Rh4CoGa5 (space group P4/mmm) by r2SCAN meta-GGA (remark: doubtful) → volume 13.2 Å³ per atom
Ti2ZrMoSe8, neutral selenium monovacancy (next to 1 Mo and 2 Ti) in a sheet, supercell size: 24 atoms by r²SCAN+D3(BJ)-ATM → density of states within about 0.4 eV of the Fermi level 0.289 states/eV per atom, spin polarisation near the Fermi level 27.11 %, net spin moment of the cell 5.988 μB, largest spin moment on one atom 1.952 μB
ScW (space group P4/nmm), (101) surface, 11.8 Å film by HISS → theoretical band gap 0.00 eV
SnO2, In substituting for Sn in a sheet, 1 in 12 by r2SCAN meta-GGA → net spin moment of the cell 1 μB, largest spin moment on one atom 0.127 μB
BaCo2P2O8 (space group R-3) by PBEsol+DMFT → largest lasting moment of a d shell in the paramagnet 2.869 μB, largest instantaneous moment of a d shell 2.892 μB
vanadium(II) sulfide (space group P-6m2), (11-20) slab, t_film = 10.9 Å by DFT (PBEsol) → surface energy 1.62 J/m²
Y6BiAs2S3 (space group P-1), neutral sulfur monovacancy (site 1 of 2), 36-atom cell, μi = μi(pure element) by DFT (PBEsol) → formation energy 4.48 eV
Sr2MgGa7 (space group P-4m2) by r²SCAN-L → density of states within about 0.4 eV of the Fermi level 0.254 states/eV per atom
VSiSb (space group P4/nmm), (100) surface, 8.8 Å film by r2SCAN meta-GGA → density of states within about 0.2 eV of the Fermi level 0.422 states/eV per atom, spin polarisation near the Fermi level -50.35 %, largest spin moment on one atom 1.741 μB
CsPdBr3 (space group C2/m), (010) slab, t_film = 5.4 Å by r2SCAN meta-GGA → surface energy 0.07 J/m²
Mg4IrCu2, film, in (0001) orientation,, thickness: approx. 14 Å, indexing: ordered cell, substitution: Cd for outermost Mg by optB88-vdW → work function 4.11 eV
VPt6Pd (space group P4/mmm), neutral palladium monovacancy, supercell size: 32 atoms by DFT (PBEsol) → mean outward shift of the defect site's first shell of neighbours -0.042 Å, largest shift of a host atom 0.053 Å
CaRh2B2 (space group Fddd) by r2SCAN meta-GGA → density of states within about 0.2 eV of the Fermi level 0.180 states/eV per atom
MgCuVO4 (space group Cmcm), substitutional phosphorus on the oxygen site (4-fold site), on 1 of 16 sublattice sites by r²SCAN+rVV10 → net spin moment of the cell 1 μB, largest spin moment on one atom 0.243 μB
CeAu4Zn2 (space group I4/mmm) by WC (remark: doubtful: it includes the strain energy of another functional's geometry) → formation energy -0.48 eV per atom
Sr2MgZn4Si3 (space group P-4m2), neutral N interstitial, 30-atom cell by r2SCAN meta-GGA → density of states within about 0.4 eV of the Fermi level 0.242 states/eV per atom
rock-salt indium monoarsenide, (110) slab, t_film = 12.0 Å by vdW-DF-cx → density of states within about 0.2 eV of the Fermi level 0.561 states/eV per atom
La2PtGa (space group P2_1/m), (010) slab, t_film = 8.6 Å by SG4 → work function 2.97 eV
InAl7P3As5 (space group Cm), neutral As vacancy (site 3 of 5), 48-atom cell by DFT (PBEsol) → net spin moment of the cell 1 μB, largest spin moment on one atom 0.081 μB
Sc5Co2Au (space group Fmmm), neutral cobalt monovacancy (site 2 of 2), supercell size: 32 atoms by HSE06 hybrid DFT → density of states within about 0.4 eV of the Fermi level 0.689 states/eV per atom
Cu3O2F2 (space group P2_1/c), (010) slab, t_film = 9.0 Å by r2SCAN meta-GGA → theoretical band gap 0.74 eV
ordered Mg0.25Zn0.75Se0.25Te0.75 (space group Cm), (010) slab, t_film = 6.4 Å by DFT-LDA → theoretical smallest direct gap 2.044 eV
ZrTiSn2S8 (space group P2/m) by rVV10 → density of states within about 0.4 eV of the Fermi level 0.211 states/eV per atom
In4Bi3Sb (space group P-43m) by r2SCAN meta-GGA → energy of mixing from InSb and InBi in the F-43m structure 3.524 meV/atom
W3P (space group C2) by HSE06 hybrid DFT → density of states within about 0.4 eV of the Fermi level 0.478 states/eV per atom
LiYCu2P2 (space group P-3m1), (10-10) slab, t_film = 13.6 Å by HSE06 hybrid DFT (remark: doubtful: it includes the strain energy of another functional's geometry) → surface energy 1.53 J/m²
HfN (space group P63/mmc), (10-10) surface, 8.1 Å film by DFT (PBEsol) → surface energy 2.40 J/m²
VSnS3Te (space group P3m1), neutral Sn vacancy, 24-atom cell, from the pure elements by PET-OMat-S (machine-learned potential) (remark: doubtful: it includes the strain energy of another functional's geometry) → formation energy 5.00 eV
Ti4Ni3PtGe4 (space group P-43m) by SevenNet-0 (machine-learned potential) → volume 15.9 Å³ per atom
Al6P5As (space group C222), substitutional zinc on the aluminum site (next to 1 As and 3 P), on 1 of 24 sublattice sites by MACE-MPA-0 (machine-learned potential) → substitution energy 0.73 eV
GeTe2, (001) film, about 12 Å thick by DFT-LDA → ionization potential 5.20 eV
dititanium carbide (space group I4_1/amd), substitutional gadolinium on the titanium site, on 1 of 16 sublattice sites by MGGAC → density of states within about 0.4 eV of the Fermi level 0.513 states/eV per atom, spin polarisation near the Fermi level 0.52 %, net spin moment of the cell 7.616 μB, largest spin moment on one atom 6.925 μB